DFT results

| Compound | Symmetry | Case | experimental value | Functional | Remark | Result |
|---|---|---|---|---|---|---|
| CsRbLi2S2 | P4mm | - | - | G0W0+BSE | - | lowest direct exciton binding energy 0.546 eV; lowest bright exciton energy 4.163 eV; refractive index n at 589 nm with electron-hole interaction 2.043 |
| Ag3CoLa2Si4 | C222, No. 21 | - | - | AM05 | not the ground state; doubtful: it includes the strain energy of another functional's geometry | formation energy referenced to the I4/mmm phases of LaAg2Si2 and LaCo2Si2 64.24 meV/atom |
| tetragonal HfO2 | - | (110) in-plane biaxial strain of +3%, no out-of-plane cell relaxation | - | r2SCAN meta-GGA | - | strain energy E_s 26.11 meV/atom; mean in-plane normal stress in the tension-positive convention 12.19 GPa |
| Li2Rb2SiO4 | C2/m, No. 12 | - | - | DD-RSH-CAM | - | calculated electronic band gap 7.3 eV |
| CoNbO3 | R-3 | - | - | DFT (PBEsol) | not the ground state | isotropic shear modulus μ (Hill approximation) 18.03 GPa; aggregate Young's modulus Y (VRH) 52.20 GPa; C11 207.9 GPa; C12 170.4 GPa; C13 146.4 GPa; C33 176.5 GPa |
| vacancy-ordered double perovskite Cs2ZrBr6 | Fm-3m | - | formation enthalpy -1665 kJ/mol (298 K) | r²SCAN+rVV10 | - | heat of formation -2.1 eV/atom |
| Mo2IrRh | P4/mmm | +2.4% biaxial strain in the (001) plane | - | MS2 | - | mean density of states in a window of roughly ±0.2 eV centred on E_F 0.501 states/eV per atom; mean Fermi velocity ⟨v_F⟩ 6.967 10⁵ m/s; strain energy E_s 28.73 meV/atom; mean in-plane normal stress in the tension-positive convention 12.87 GPa |
| Sc2Se | P4/nmm, No. 129 | - | - | DFT (PBEsol) | - | heat of formation -1.1 eV/atom |
| VTaGe | P4/nmm, No. 129 | - | - | r2SCAN meta-GGA | - | mean density of states in a window of roughly ±0.2 eV centred on E_F 0.559 states/eV per atom; isotropically averaged Drude plasma energy 4.024 eV; free-carrier plasma energy in the ab plane 4.070 eV; ħω_p,c 3.931 eV; ρ_0λ averaged over transport directions 13.59 10⁻¹⁶ Ω m²; ρ_0λ within the basal plane 13.33 10⁻¹⁶ Ω m² |
| K2CsAsO4 | I-42m, No. 121 | at a pressure of 5 GPa | - | r2SCAN meta-GGA | - | volume change -10.38 % |
| half-Heusler RuZrTe | - | - | - | GW (G0W0 from PBEsol) | - | calculated smallest valence-to-conduction band gap at the same k-point 1.379 eV |
| WIrTiAl | F-43m | - | - | DFT (PBEsol) | - | mean density of states in a window of roughly ±0.2 eV centred on E_F 1.243 states/eV per atom; mean Fermi velocity ⟨v_F⟩ 3.009 10⁵ m/s; near-E_F spin polarization -4.67 %; isotropic shear modulus μ (Hill approximation) 71.32 GPa; aggregate Young's modulus Y (VRH) 193.5 GPa; C11 270.9 GPa |
| BaAuIn3 | I4mm | - | - | HSE06 hybrid DFT | - | incompressibility 50 GPa |
| PdPtSe4 | C2/m, No. 12 | (100) plane strained biaxially by +0.75% | - | r²SCAN+D3(BJ) | - | min. optical phonon freq. at Γ (imag. as negative) 89.59 cm-1 |
| Bi4PtPd3Lu4 | P-43m, No. 215 | - | - | r2SCAN meta-GGA | - | calculated electronic band gap 0.0 eV |
| Ge7S5SeTe | R3m, No. 160 | - | - | r2SCAN meta-GGA | doubtful: it relaxed to a cell whose proportions differ from the given one's by over 8% | hole effective mass (harmonic mean over directions) 0.579 m_0; isotropic shear modulus μ (Hill approximation) 20.29 GPa; aggregate Young's modulus Y (VRH) 49.96 GPa; C11 96.28 GPa; C12 32.79 GPa |